Simulation summary

Q: What does r²SCAN give for interstitial Ru in MgAl2O4 spinel (Fd-3m) (remark: the spin is unsure; a lower state may be missing; the guest may have taken a host atom's site)?
A: The number of unpaired electrons per defect of charge +4 is 2 and the local magnetic moment on the Ru atom in charge state +4, within its PAW sphere is 1.61 Bohr magnetons.

Task: estimate the r2SCAN+rVV10//rev-vdW-DF2 result for solid Al(C8H7F3NO2)3 (C8H7F3NO2 has SMILES Cc1nc(C=C([O-])C(F)(F)F)oc1C) (molecular crystal, space group Pbca, 8 formula units per primitive cell) (remark: the same calculation in rev-vdW-DF2 missed its lab check on differences between like compounds).
Answer: vibrationless sublimation energy Δ_subE at 0 K 174.5 kJ mol⁻¹ and sublimation enthalpy at 298 K, estimated as the static lattice energy magnitude minus 2RT 169.5 kJ mol⁻¹

Q: What does r2SCAN+rVV10 give for the band of the antisymmetric deformation of CH3 bonded to Si (6 modes per cell) at the reacting site after the step O-H* + SiMe3(NMe2) → O-SiMe3* + HNMe2 on α-quartz SiO2(0001) with 9.7 geminal silanols per nm² (1.4 nm² cell) (remark: such values missed their lab check in r2SCAN+rVV10; the product may have lower forms)?
A: The mean harmonic wavenumber weighted by IR intensity is 1454 cm^-1 and the harmonic wavenumber after deuteration (H → D) is 1049 cm^-1.

Task: estimate the RPBE//rev-vdW-DF2 result for HI(a) → H(a) + I(a) on the Ru(0001) surface predosed with oxygen to a coverage of 11.8 atoms/nm² (1.02 nm² cell) (remark: any barrier to entering the layer is left out; the saddle is mainly another motion than the bond's breaking).
Answer: Ea,app (from the gas-phase reactant) 0.44 eV

Task: estimate the r2SCAN on HSE06 geometries result for the C_O–Sr_Hf pair in HZO (Pc, #7) (polar orthorhombic phase, Hf and Zr in alternate (001) planes, charge +1, spin 1/2, on the O site with 2 Hf and 2 Zr at a mean 2.19 Å, about C1 symmetry) (remark: this charge is never the stable one).
Answer: total spin population on the C atoms 0.56 electrons, total spin population on the Hf atoms 0.06 electrons, total spin population on the O atoms 0.27 electrons, total spin population on the Sr atoms 0.00 electrons and total spin population on the Zr atoms 0.11 electrons

Task: estimate the HSE06 result for the Zr_Sc–Zr_Sc pair in cubic scandium oxide (in its lowest form at each charge) (remark: the pair may not be bound; not checked against measurements).
Answer: transition level ε(+2/0) measured from the VBM 4.75 eV, pressure derivative of the (+2/0) level position above the valence-band maximum 5 meV/GPa and ∂(E_CBM − ε(+2/0))/∂P 3 meV/GPa

Q: What does rev-vdW-DF2 give for SiH3Cl adsorbed on the Si-terminated NiSi2(111) surface precovered with 15.6 Si atoms/nm² (1.15 nm² cell) (remark: this method missed its lab check on clean surfaces)?
A: The E_ads (negative if bound) is -0.26 eV and the ΔΔE_ads vs. clean surface (positive = weaker binding) is 0.03 eV.

Task: estimate the r2SCAN+rVV10 result for a surface Ta atom (bonded to 2 H and 10 Ta; level with the adsorbate-free surface's top heavy atom; one of 3 alike) beside reacted trisilylamine (split into H3NSi3 (on Ta) and 6 × H (on Ta)) on bare Ta(110) (coverage 0.81 per nm²) (remark: other products may be lower).
Answer: minimum bond distance r_min(Ta–H) 2.01 Å, longest Ta–H bond 2.03 Å, shortest Ta–Ta bond length 2.81 Å and largest bonded Ta–Ta distance 3.31 Å

Q: What does r²SCAN give for a Ga atom (bonded to 4 O; 3.02 Å from the defect) at interstitial H (charge +1; as a hydroxyl; nearest metals Ga at 2.3 Å, Ga at 2.4 Å, In at 2.8 Å, Ga at 3.0 Å and Ga at 3.0 Å) in amorphous In-Ga oxide (In:Ga = 1:2) (remark: such values missed their lab check; a learned potential made the glass)?
A: The C_Q(⁷¹Ga) is -10.7 MHz and the electric-field-gradient (EFG) asymmetry η is 0.48.

Q: What does PBEsol on HSE06 geometries give for the S_O–V_O pair in m-hafnium oxide (charge +1, spin 1/2, on the O site with 3 Hf at a mean 2.08 Å and the O site with 3 Hf at a mean 2.08 Å, about C1 symmetry, nucleus: Hf with 6 O at 2.04 to 2.22 Å, with the most spin)?
A: The Voronoi spin population of the atom is 0.212 electrons.

Q: What does r²SCAN give for a Ga atom (bonded to 5 O at 1.88 to 2.10 Å) in amorphous oxide of In and Ga in the atomic ratio 2:1 (defect-free, quenched sample 5) (remark: such values missed their lab check; a learned potential made the glass)?
A: The C_Q(⁷¹Ga) is -16.4 MHz and the electric-field-gradient (EFG) asymmetry η is 0.63.

Q: What does r²SCAN give for an N vacancy with added 2 H near the interface of pseudomorphic Al0.25Ga0.75N on GaN(0001) (1.6 Å into the GaN from interface 1, the Ga face, (0001), of GaN against Al0.25Ga0.75N) (remark: one site in one model; the passivant doesn't stay bonded at the defect; its depth differs with its charge; not checked against measurements)?
A: The −ΔE for the capture of 2 free H atoms, with q = +3 before and after capture is 5.46 eV and the binding energy relative to 2 free H atoms (positive if bound), Fermi level at the VBM of GaN is 5.25 eV.

Q: What does r2SCAN+rVV10 give for wurtzite-structure GaN containing 16.7 at.% magnesium and 16.7 at.% silicon relative to total cations ((0001) film at 0% biaxial strain, one quasi-random Ga32Mg8Si8N48 cell, uniform polarization reversal through the layered hexagonal structure)?
A: The transition-state volume per cation is 21.33 Å3, the c/a ratio in the transition-state geometry is 1.554 and the calculated E_gap (at the transition state) is 2.14 eV.

Q: What does r²SCAN give for an In atom (bonded to 5 O; 3.83 Å from the defect) at an O vacancy (charge +2; the missing O was bonded to 4 In; nearest metals In at 2.1 Å, In at 2.4 Å, In at 2.6 Å, In at 3.1 Å and In at 3.1 Å) in amorphous oxide of In and Zn in the atomic ratio 5:1 (remark: such values missed their lab check, which had only other elements; a learned potential made the glass; the sign means little, as η is near 1)?
A: The ¹¹⁵In nuclear quadrupole coupling constant (C_Q) is -203 MHz and the electric-field-gradient (EFG) asymmetry η is 0.93.

Q: What does PBEsol ΔSCF on r2SCAN+rVV10 geometries give for a C atom (in C8H12Pt; bonded to 3 C) of reacted Pt(MeCp)Me3 (split into C9H15Pt (on N and Si) and H (on N)) on bare β-Si3N4(0001) (coverage 0.67 per nm²) (remark: its lab check passed, but had no case like this; the surface is metastable, as it has a lower form; other products may be lower; less sure, as electrons probably drifted into a level that the hole pulls down)?
A: The C 1s binding energy (referenced to the vacuum level of the adsorbate-free surface, calibrated to one measured line) is 290.73 eV.

Task: estimate the r²SCAN result for an O atom (bonded to 2 In and 2 Zn; 2.98 Å from the defect) at an O vacancy with one H 2.0 Å away (charge -1; as H on metal; the missing O was bonded to 3 In and 1 Zn; the metals nearest to the vacant site are Zn at 1.5 Å, In at 2.0 Å, In at 2.3 Å, In at 2.8 Å and In at 3.0 Å) in amorphous oxide of In and Zn in the atomic ratio 1:1 (remark: not checked against measurements; a learned potential made the glass; it may ionize in a larger cell; metals trap two of the electrons, and in HSE06 such forms are almost never as stable as charge +1; without the cell's charged background, about 0.2 eV higher per unit of positive charge; with the core hole its sign may differ).
Answer: initial-state O 1s core-level shift (CLS) from the mean O binding energy in the defect-free film 0.12 eV and O 1s binding energy shift in the initial-state approximation, relative to the same atom without the defect -0.07 eV

Q: What does r2SCAN-D4//ωB97X-D3(BJ) give for the product complex of the gas-phase silylation Pt(acac)2 + SiHCl3 → Pt(SiCl3)(acac) + Hacac (singlet; Hacac: acetylacetone (enol), acac: acetylacetonate) (remark: not checked against measurements)?
A: The enthalpy change from the free reactants at 298 K is -83.2 kJ mol⁻¹.

Task: estimate the binary-encounter-Bethe (BEB) theory on G0W0 levels//ωB97X-D3(BJ) result for gaseous SnCl(OH) (name: chloro(hydroxo)tin) (remark: not checked against measurements).
Answer: electron-impact total ionization cross section (TICS) at 12 eV 0.363 Å², electron-impact total ionization cross section (TICS) at 15 eV 1.79 Å², electron-impact total ionization cross section (TICS) at 20 eV 4.08 Å², electron-impact total ionization cross section (TICS) at 30 eV 6.99 Å², electron-impact total ionization cross section (TICS) at 50 eV 9.17 Å² and electron-impact total ionization cross section (TICS) at 70 eV 9.50 Å²

Task: estimate the r²SCAN result for interstitial O near the interface of orthorhombic Hf0.5Zr0.5O2(100) on amorphous SiO2 (1.0 Å into the amorphous SiO2 from interface 2, bonded to 1 O at charge +2, bonded to 1 Hf + 1 Si at charge -2, Fermi level at the VBM of orthorhombic Hf0.5Zr0.5O2, against O2 molecules) (remark: one site in one model; includes a wider rearrangement of the stack; the defect moves or rebonds away from this site; its depth differs with its charge; not checked against measurements).
Answer: formation energy of the +2 charge state -2.74 eV, formation energy of the -1 charge state 2.55 eV and formation energy of the -2 charge state 3.38 eV

Q: What does binary-encounter-Bethe (BEB) theory on G0W0 levels//ωB97X-D3(BJ) give for gaseous ZnCl2(AsH3) (name: (arsine)dichlorozinc) (remark: not checked against measurements)?
A: The ionization rate constant Kiz for Maxwellian electrons at Te = 2 eV is 3.4e-16 m³/s, the ionization rate constant Kiz for Maxwellian electrons at Te = 3 eV is 3.1e-15 m³/s, the ionization rate constant Kiz for Maxwellian electrons at Te = 5 eV is 2.1e-14 m³/s and the ionization rate constant Kiz for Maxwellian electrons at Te = 10 eV is 1.1e-13 m³/s.

Q: What does r²SCAN give for the C_Si–P_Si pair in 3C-silicon carbide (3C polytype, charge +1, Cs symmetry, local vibrational mode: the highest of 6, mostly of atoms other than the defect's C and P, in a phonon gap) (remark: its lab check passed, but had no case like this)?
A: The ω_harm is 721 cm^-1 and the harmonic wavenumber for ¹²C → ¹³C substitution at a site 1.69 Å from the C atom of the defect is 716 cm^-1.

Q: What does HSE06 give for the Mg_Al–V_Al pair in wurtzite aluminum nitride (P6_3mc, #186) (net spin 2 μB at charge -2 and 1 μB at charge -3) (remark: the pair isn't bound at some charges; such values missed their lab check)?
A: The luminescence band width at 0 K for capture of an electron by the defect with charge -2 is 0.55 eV and the FWHM at 0 K of the luminescence from hole capture by a centre of charge -3 is 0.45 eV.

Q: What does HSE06 give for an O atom (bonded to 3 Al at 1.81 to 1.83 Å; 2.4 Å from the defect's centre; 3.9 Å into the amorphous Al2O3 from the other interface) at an O vacancy (charge 0; 5.2 Å into the amorphous Al2O3 from the interface) in a stack of a-ZrO2/a-Al2O3 stack (remark: one small model of the interface)?
A: The net charge on O from ground-state IAO population analysis is -0.89 e.

Task: estimate the RPBE on r2SCAN+rVV10 geometries result for a shorted metal/AlN/metal structure ((0001)-oriented wurtzite film, Ru(0001) electrodes) (8 cation planes thick, hcp Ru strained to fit the film, abrupt single-domain model, with 1/3 N added for each outermost cation at its top interface) (remark: not checked against measurements).
Answer: change in mean electron barrier of both interfaces on polarization reversal (Pup − P_down) 0.17 eV and [E(P↑) − E(P↓)]/A -0.94 J/m2